Computed values

BN (F-43m), interstitial Cr, in the lowest form on its migration path; HSE06 hybrid DFT (remark: not checked against measurements); relaxation volume ΔV_rel of the 0 charge state: 16.4 Å3
4H-SiC, complex formed by a Mg-for-Si substitution and a Cl-for-C substitution, in its lowest form at each charge; HSE06 hybrid DFT (remark: not checked against measurements); relaxation volume ΔV_rel of the 0 charge state: 16.8 Å3; formation energy sensitivity to equibiaxial tensile strain in the (001) plane for the defect with charge 0, ∂E_form/∂ε: -438 meV/%; rate of change of the formation energy with uniaxial-stress tensile strain along [100], q = 0, lowest value over orientations: -220 meV/%; strain sensitivity of the defect formation energy under [100] uniaxial tensile stress, signed maximum over orientations (q = 0): -145 meV/%
wurtzite GaN, complex formed by a Sn-for-Ga substitution and a Ca-for-Ga substitution, in its lowest form at each charge; HSEsol (remark: not checked against measurements); relaxation volume ΔV_rel of the 0 charge state: 16.7 Å3; formation energy sensitivity to equibiaxial tensile strain in the (001) plane for the defect with charge 0, ∂E_form/∂ε: -390 meV/%; rate of change of the formation energy with uniaxial-stress tensile strain along [100], q = 0, lowest value over orientations: -132 meV/%; strain sensitivity of the defect formation energy under [100] uniaxial tensile stress, signed maximum over orientations (q = 0): -130 meV/%
diamond-cubic Ge, complex formed by substitutional Bi and substitutional Bi, in its lowest form at each charge; r2SCAN meta-GGA (remark: the pair may not be bound); V_rel (q = +2, E_F = VBM): 36.8 Å3; relaxation volume for q = +2, E_F at the CBM: 51.7 Å3; slope of defect formation energy vs. (001) biaxial tensile strain, charge state +2, Fermi level at VBM: -215 meV/%; minimum ∂E_form/∂ε over orientations, uniaxial tension along [110] with lateral relaxation, charge state +2, Fermi level at E_v: -111 meV/%; formation energy change per unit tensile strain under [110] uniaxial stress, highest value over orientations, q = +2, E_F at the valence band maximum: -99 meV/%